- CuPt-ordered In2PAs: GFN1-xTB (tight binding) volume 27.2 Å³ per atom
- rock-salt LaP (space group Fm-3m), -1.5% biaxial strain in the (001) plane: DFT-PBE theoretical band gap 0.00 eV
- half-Heusler LuNiSb (space group F-43m): DFT-PBE formation energy -0.84 eV per atom
- TaMo3N4 (space group P-3m1): DFT-PBE formation energy -0.52 eV per atom
- Al3AgNi (space group P3m1): SevenNet-l3i5 (machine-learned potential) formation energy -0.32 eV per atom
- CuCo7 (space group P4/mmm): EAM (force field) bulk modulus 167 GPa
- TiHfPb2O6 (space group P4mm), -1.5% isotropic strain within the (100) plane: r²SCANh theoretical smallest direct gap 3.895 eV
- GeSi2N4 (space group P21/m), -2% biaxial strain in the (001) plane: DFT-PBE lattice constant a 7.637 Å, lattice constant b 2.926 Å, lattice constant c 7.875 Å, density 3.983 g/cm³, mean distance to the nearest neighbour 1.748 Å, shortest distance from Ge to its first shell of neighbours 1.819 Å